First-principles data

[HSE06] rutile tin dioxide (P42/mnm, tetragonal), Ga on the Sn site paired with Ga on the Sn site, energetically preferred configuration in each charge state (remark: the supercell may bias an open shell's anisotropy; not checked against measurements): slope of the formation energy with tensile biaxial strain in the (001) plane (charge -1, Fermi level at the valence band top) = 60 meV/%, slope of the formation energy with tensile strain under uniaxial stress along [100] (charge -1, Fermi level at the valence band top) = 13 meV/%
[r2SCAN+rVV10] Zn adatom at a close-packed Mo(110) step (remark: the slab's magnetism may be an artefact): energy at the step's foot relative to the terrace = -0.676 eV
[r2SCAN] amorphous Ga-Zn oxide (Ga:Zn = 1:2), Ga atom (bonded to 4 O; 3.63 Å from the defect) at an O vacancy (charge 0; the missing O was bonded to 1 Ga and 3 Zn; nearest metals Ga at 1.4 Å, Zn at 2.0 Å, Zn at 2.4 Å, Zn at 2.5 Å and Ga at 3.4 Å) (remark: not checked against measurements; a learned potential made the glass; includes a lasting rearrangement of the glass; with the core hole its sign may differ): initial-state Ga 1s binding-energy shift (relative to its element's mean in the defect-free film) = 0.09 eV, initial-state Ga 1s binding-energy shift (relative to the same atom without the defect) = -0.16 eV
[HSE06 on r2SCAN+rVV10 geometries] wurtzite AlN alloyed with Ca and Zr at 8.33% and 8.33% of the cation sites, respectively, (0001) film, biaxial strain ε = -3%, one Al40Ca4Zr4N48 quasirandom cell, lowest-lying unconstrained +P to −P path found, 48 f.u.: calculated band gap (at the transition state) = 3.12 eV
[optB88-vdW//rev-vdW-DF2] reaction Al(acac)(CH3)2* → Al(acac)(CH3)* + CH3* on Al-terminated Ni2Al3(10-11), acac: acetylacetonate (remark: this method puts whole depositions too far uphill): reaction energy (each species adsorbed separately) = -0.33 eV
[PBEsol] bare iridium (111) substrate, band of the umbrella of CH3 bonded to Pt (the higher in wavenumber of 2 such; one mode per cell) at the reacting site after the step Pt(MeCp)Me3 → C9H15Pt* + H* (Pt(MeCp)Me3 dissociates at a C-H bond of the ring's methyl), 1.0 nm² per periodic cell (remark: such values missed their lab check in r2SCAN+rVV10; the product may have lower forms): harmonic wavenumber = 1221 cm-1
[PBEsol] α-cristobalite SiO2(101) with a single-silanol density of 4.9 nm⁻², band of the bend of OH bonded to Si (one mode per cell) at the reacting site before the step O-HfCl(OH)2* + H2O → O-Hf(OH)3* + HCl (earlier: HfCl4 binds at O-H and loses Cl as HCl, then H2O replaces the grafted group's Cl with OH, releasing HCl (twice)), 1.6 nm² per periodic cell (remark: such values missed their lab check in r2SCAN+rVV10): harmonic wavenumber = 1060 cm-1
[r2SCAN on HSE06 geometries] beta-silicon nitride (P63/m, hexagonal), Cd on the Si site, charge -1, spin 1/2, about Cs symmetry, nucleus: Si with 4 N at 1.64 to 1.77 Å, 3.61 Å from the atom with the most spin, mean of 2 alike (remark: the isotropic part lacks core polarization): isotropic ²⁹Si hyperfine coupling a = 3.84 MHz, axial ²⁹Si hyperfine coupling b (A∥ = a + 2b) = -0.33 MHz
[r2SCAN] amorphous Ga2O3, O atom (bonded to 2 Ga; to 3 Ga without the defect; 2.88 Å from the defect) at an O vacancy holding one H (charge -1; as H on metal; the missing O was bonded to 3 Ga; nearest metals Ga at 1.5 Å, Ga at 1.8 Å, Ga at 2.2 Å, Ga at 3.3 Å and Ga at 3.4 Å) (remark: not checked against measurements; a learned potential made the glass; metals trap two of the electrons; without the cell's charged background, about 0.2 eV higher per unit of positive charge; with the core hole its sign may differ): initial-state O 1s binding-energy shift (relative to its element's mean in the defect-free film) = -0.54 eV, initial-state O 1s binding-energy shift (relative to the same atom without the defect) = -0.41 eV
[optB86b-vdW on r2SCAN geometries] pentatitanium trisilicide (P63/mcm, hexagonal), Ca on the Ti site, lowest-energy inequivalent site, rich limits bounded by the elemental phases or spontaneous vacancy formation, competing compounds not considered (remark: not checked against measurements): solution energy (Ti-rich, Ca from bulk Ca) = 1.81 eV, solution energy (Si-rich, Ca from bulk Ca) = 0.57 eV
[HSE06] ordered Hf0.5Zr0.5O2 (Pc, monoclinic), Al on the Hf site paired with Ta on the Hf site, polar orthorhombic phase, Hf and Zr in alternate (001) planes, charge +1, spin 1/2, about C1 symmetry, nucleus: O with 1 Al at 1.96 Å, 1 Hf at 2.05 Å and 1 Zr at 2.19 Å, 2.41 Å from the atom with the most spin: principal ¹⁷O hyperfine value (smallest in size) = -5.37 MHz, principal ¹⁷O hyperfine value (middle in size) = -5.93 MHz, principal ¹⁷O hyperfine value (largest in size) = -78.6 MHz, core-polarization part of the isotropic ¹⁷O hyperfine coupling = 20.6 MHz
[r2SCAN] amorphous oxide with a metal composition of In:Ga:Zn = 3:2:1, O atom (bonded to 1 In, 1 Ga and 1 Zn; 3.22 Å from the defect) at interstitial H (charge -1; as a hydroxyl; nearest metals Ga at 2.4 Å, In at 2.7 Å, Ga at 2.8 Å, Ga at 3.0 Å and Ga at 3.0 Å) (remark: such values missed their lab check; a learned potential made the glass; metals trap two of the electrons, and in HSE06 such forms are almost never as stable as charge +1): quadrupole coupling C_Q of ¹⁷O = 5.04 MHz, field-gradient asymmetry η = 0.66
[rev-vdW-DF2] *Al(CH3)2Cl + *RuCl2(CO)3 → *Al(CH3)2Cl2 + *RuCl(CO)3 on the mixed Al/Ru-terminated RuAl(110) surface (remark: this method puts whole depositions too far uphill; a bond is so stretched that an adsorbate may be little more than its pieces): reaction energy (each species adsorbed separately) = -0.46 eV
[HSE06] Zr on Al's site near the interface of amorphous ZrO2 on amorphous Al2O3, 1.0 Å into the amorphous Al2O3 from interface 1, at a site bonded to 5 O (remark: one site in one model): net spin moment (charge state 0) = 1 μB, length of the Zr atom's shortest bond, to O (charge state 0) = 2.009 Å, intrinsic atomic orbital (IAO) charge of the Zr atom (charge state 0) = 1.48 e, largest Hirshfeld spin of one atom, on Zr (charge state 0) = 0.37 μB
[r2SCAN+rVV10//rev-vdW-DF2] CH3-precovered (5.4 nm⁻²), Si-terminated CoSi2(111) with adsorbed CH4, slab cell with a surface area of 1.12 nm² (remark: the same calculation in rev-vdW-DF2 missed its lab check on clean surfaces; the surface itself rearranges): adsorption energy (negative if bound) = -0.16 eV, change in adsorption energy from the clean surface (positive if weaker) = -0.04 eV
[RPBE//r2SCAN+rVV10] hydroxylated hexagonal La2O3(0001) at a coverage of 10.0 OH per nm², reaction O-H* + O-AlCl2* → (O)2AlCl* + HCl (later ligand exchange; following O-H* + AlCl3 → O-AlCl2* + HCl; the grafted Al is bonded to one O and one OH of the surface), in-plane supercell area 1.20 nm² (remark: not checked against measurements; the initial surface has a lower form): reaction energy (to the separated products) = 1.08 eV
[r2SCAN ΔSCF] cubic scandia, N on the O site paired with Zr on the Sc site, charge 0, on the Sc site with 6 O at 2.08 to 2.16 Å, atom: Zr with 1 N at 2.02 Å and 5 O at 2.09 to 2.19 Å, part of the defect (remark: such values missed their lab check, which had only other elements): core-level Zr 3d binding-energy shift (relative to Zr on Sc's site at charge +1) = -1.02 eV, initial-state part of the Zr 3d shift (relative to Zr on Sc's site at charge +1) = -0.84 eV, final-state (screening) part of the Zr 3d shift (relative to Zr on Sc's site at charge +1) = -0.18 eV
[r2SCAN] Sb-substituted InAs (F-43m, As-site dopant fraction 6.25%, dopant concentration 1.1×10²¹ cm⁻³), neutral dopants in a periodic supercell, lattice constants fixed at the undoped r2SCAN+rVV10 values, without SOC (remark: not checked against measurements): shift of the valence band edge on doping (aligned at the host's cores) = 0.062 eV, spectral weight kept by the valence band edge = 97 %, share of the valence band edge on Sb = 10 %, shift of the conduction band edge on doping (aligned at the host's cores) = 0.094 eV, spectral weight kept by the conduction band edge = 98 %, share of the conduction band edge on Sb = 2.5 %
[harmonic transition-state theory on optB88-vdW//rev-vdW-DF2] reaction Ni(EtCp)* → Ni(cyclo[C(CHCH3)CHCHCHCH])* + H* on Al-terminated NiAl(100) (remark: the same calculation in rev-vdW-DF2 missed its lab check on barriers): log10 of the forward rate constant in s⁻¹ (200 °C) = 7.0, log10 of the forward rate constant in s⁻¹ (300 °C) = 7.9, log10 of the forward rate constant in s⁻¹ (400 °C) = 8.5, log10 of the backward rate constant in s⁻¹ (300 °C, per site at unit coverages) = 4.0
[r2SCAN] In at the coincidence interface between Ru(0001) and bcc Ta(110), most strongly compressed Ru site, area per solute 0.76 nm², surface cells matched 6:5, θ = 19.5°, ε(Ta) = 0.2% and -1.8% (remark: not checked against measurements; an idealized interface, with no sites tried inside the Ta): segregation energy from a substitutional site in bulk Ru (negative if bound) = -0.10 eV
[vdW-DF2] W(CO)6 on clean Pd(111), intact molecule, surface coverage 0.95 nm^-2 (remark: the same calculation in r2SCAN+rVV10 missed its lab check; at best metastable, as a reacted form is lower in r2SCAN+rVV10): adsorption energy (negative if bound) = -0.70 eV
[TASK] O on N's site with added H near the interface of Al2SiO5 on GaN(0001), interface 1 (Al2SiO5 on Ga-polar GaN(0001)), 4.1 Å into the GaN (remark: one site in one model; a metastable level in HSE06; the same calculation in HSE06 missed its lab check): transition level above valence band of GaN (+1/0) = 0.65 eV
[harmonic transition-state theory on rev-vdW-DF2] the reaction Si2H6* → 2 SiH3* on Si-terminated tetragonal MoSi2(112) precovered with 2.4 (CH3)3CN per nm², 1.65 nm² cell (remark: this method missed its lab check on clean surfaces' barriers): log10 of the forward rate constant in s⁻¹ (200 °C) = -3.0, log10 of the forward rate constant in s⁻¹ (300 °C) = -0.6, log10 of the forward rate constant in s⁻¹ (400 °C) = 1.1, log10 of the backward rate constant in s⁻¹ (300 °C, per site at unit coverages) = -3.8, log10 of the reaction probability per collision from the gas (300 °C, if the layer doesn't block it) = -13.0
[r2SCAN-D4//ωB97X-D3(BJ)] gas-phase adduct of Ta(CH3O)Cl4 with CH3OH preceding protonolysis to Ta(CH3O)2Cl3 and HCl, spin multiplicity 1 (remark: not checked against measurements): enthalpy at 298 K relative to the separated reactants = -89.1 kJ/mol
[rev-vdW-DF2 on r2SCAN+rVV10 geometries] a-InGaZnO4, one Ne atom (remark: not checked against measurements; a learned potential made the glass): solution energy at the lowest site (from the free gas, negative if bound, median over 5 cells) = 0.69 eV
[r2SCAN] monoclinic hafnia (P21/c, monoclinic), O monovacancy paired with H at an interstitial site, O site with Hf coordination number 3 and average bond distance 2.08 Å, supercell moment 0 μB for charge +1, 1 μB for charge 0 (remark: one charge is never the lowest (negative U); the host also self-traps holes; such values missed their lab check): emission width at 0 K (hole capture at charge 0) = 0.50 eV
[r2SCAN on HSE06 geometries] zircon-type hafnium silicate, vanadium on the Hf site, charge 0, spin 1/2, about D2d symmetry, nucleus: Si with 4 O at 1.63 Å, 2.94 Å from the atom with the most spin, mean of 2 alike (remark: the isotropic part lacks core polarization): isotropic ²⁹Si hyperfine coupling a = -2.93 MHz, axial ²⁹Si hyperfine coupling b (A∥ = a + 2b) = -0.68 MHz
[r2SCAN] wurtzite AlN (P63mc), Be on Al's site next to C on N's site, in its lowest form at each charge (remark: not checked against measurements): transition level above valence band (0/-1) = 1.23 eV, pressure coefficient of the transition level's height above the valence band (0/-1) = -2 meV/GPa, pressure coefficient of the transition level's depth below the conduction band (0/-1) = 45 meV/GPa
[r2SCAN+rVV10//rev-vdW-DF2] reaction CoCp2* → Co(Cp)* + (Cp)* on Co/Si-terminated CoSi(100) precovered with 5.1 CH3 per nm², slab cell with a surface area of 1.56 nm² (remark: the same calculation in rev-vdW-DF2 missed its lab check on clean surfaces' barriers; the energy of spin polarization is rev-vdW-DF2's; a lower path may have been missed; DFT didn't follow the whole path; the slab's lower magnetic state isn't used; may be off by tenths of an eV, from the treatment of spin): activation barrier from the adsorbed reactant = 2.10 eV
[PBEsol] Si0.5Ge0.5(100), with OH on each dimer's Si and H on its Ge, on alternate sides of the row, band of the Ge-H stretch of GeH bonded to Ge and two Si (one mode per cell) at the reacting site before the step O-H* + MoO2Cl2 → O-MoO2Cl* + HCl, 1.2 nm² cell (remark: one random arrangement of the alloy): mean length of the stretching bonds = 1.553 Å
[r2SCAN] vanadium aluminum carbide (P63/mmc, hexagonal), Mn interstitial migration: magnetic moment of Mn (at the transition state) = 2.76 μB, relaxation volume (at the transition state) = 14.7 Å³, shortest Mn-Al distance (at the transition state) = 2.18 Å, shortest Mn-V distance (at the transition state) = 2.58 Å
[ωB97M-V/SMD//B3LYP-D4] aqueous cleavage of the Si-O bond of Si(OH)3-OAl(OH)3⁻ (a cluster model of a silicate of Al) by F⁻, extra explicit waters: 3, etchant: 1 M, mechanism: associative (remark: this method missed its lab check; continuum solvation is poor at so high a charge; includes the metal's uptake of water; the metal may hold too few waters; forms with a further bridge, which can be much lower, were left out): Gibbs energy of the first intermediate relative to the separated reactants (adduct, 25 °C) = 58.1 kJ/mol, Gibbs energy of the second transition state relative to the separated reactants (H transfer, 25 °C) = 89.9 kJ/mol, Gibbs energy of the second intermediate relative to the separated reactants (adduct, 25 °C) = 67.4 kJ/mol, Gibbs energy of the third transition state relative to the separated reactants (Si-O breaks, 25 °C) = 89.6 kJ/mol